| Compound | Space group | Functional | Result |
|---|---|---|---|
| Nb$_{2}$WO$_{8}$ | #31 | r2SCAN | D$_{calc}$ 5.36 g cm⁻³; energy above the lowest-energy combination of other phases 7 meV atom⁻¹; cohesive energy of the solid 6.64 eV atom⁻¹ |
| TlScSiSeS$_{3}$ | #4 | r2SCAN | D$_{calc}$ 4.48 g cm⁻³; energy above the lowest-energy combination of other phases 24 meV atom⁻¹; cohesive energy of the solid 4.36 eV atom⁻¹ |
| Mo$_{3}$NiSi$_{4}$ | #146 | r2SCAN | D$_{calc}$ 6.98 g cm⁻³; energy above the lowest-energy combination of other phases 157 meV atom⁻¹; density of states at the Fermi level 0.47 per eV per atom |
| Li$_{5}$Be$_{4}$Mo$_{8}$Si$_{12}$N$_{32}$ | #12 | r²SCAN+rVV10 | D$_{calc}$ 4.60 g cm⁻³; energy above the lowest-energy combination of other phases 70 meV atom⁻¹; cohesive energy of the solid 5.74 eV atom⁻¹; density of states at the Fermi level 0.12 per eV per atom |
| Ac$_{2}$MgSiN$_{4}$ | #11 | r2SCAN | D$_{calc}$ 7.82 g cm⁻³; energy above the lowest-energy combination of other phases -2 meV atom⁻¹; cohesive energy of the solid 5.44 eV atom⁻¹ |
| CsH$_{2}$S$_{3}$ | #1 | r²SCAN+rVV10 | D$_{calc}$ 2.51 g cm⁻³; cohesive energy of the solid 2.95 eV atom⁻¹ |
| Li31MnO8SCl15 | P4mm | r2SCAN | D$_{calc}$ 2.14 g cm⁻³; energy above the lowest-energy combination of other phases 38 meV atom⁻¹; cohesive energy of the solid 3.70 eV atom⁻¹ |
| In$_{3}$Se$_{4}$ | #164 | r²SCAN+rVV10 | D$_{calc}$ 6.15 g cm⁻³; energy above the lowest-energy combination of other phases 11 meV atom⁻¹; cohesive energy of the solid 3.34 eV atom⁻¹; density of states at the Fermi level 0.16 per eV per atom |
| Sc$_{10}$RuRhPd$_{6}$CuHg | #129 | r2SCAN | D$_{calc}$ 7.24 g cm⁻³; energy above the lowest-energy combination of other phases 17 meV atom⁻¹; cohesive energy of the solid 4.84 eV atom⁻¹; density of states at the Fermi level 0.54 per eV per atom |
| LuPa3N4 | P4/nmm | r2SCAN | D$_{calc}$ 13.04 g cm⁻³; energy above the lowest-energy combination of other phases 16 meV atom⁻¹; cohesive energy of the solid 7.17 eV atom⁻¹; density of states at the Fermi level 0.48 per eV per atom |
| Ti$_{3}$GeO$_{8}$ | #91 | r2SCAN | D$_{calc}$ 4.27 g cm⁻³; energy above the lowest-energy combination of other phases 32 meV atom⁻¹; cohesive energy of the solid 6.31 eV atom⁻¹ |
| Ga$_{4}$As$_{2}$O$_{9}$ | #55 | r²SCAN+rVV10 | D$_{calc}$ 5.22 g cm⁻³; energy above the lowest-energy combination of other phases 12 meV atom⁻¹; cohesive energy of the solid 4.78 eV atom⁻¹ |